According to MACE-MPA-0 (machine-learned potential), a neutral V_Si center (site 2 of 2) in Np1 Si3 (space group P4/mmm) (32-atom host supercell, Si-rich regime) has a formation energy of 1.1 eV. At the PBEsol level, a neutral C interstitial in B2 YIn (space group Pm-3m) (32-atom cell, Y-rich) shows a formation energy of 0.6 eV. At the PET-OMat-S+D3(BJ) (machine-learned potential) level, a neutral S vacancy (6-fold site) in CsFe2S3 (space group C2/m) (24-atom cell, from the pure elements) shows a formation energy of 2.7 eV. According to PET-OMat-S (machine-learned potential), a neutral Si_Fe center (site 3 of 6) in Co1 Fe14 Si1 (space group Cmmm) (relative to the pure elements, supercell of 32 atoms) has a formation energy of -1.2 eV.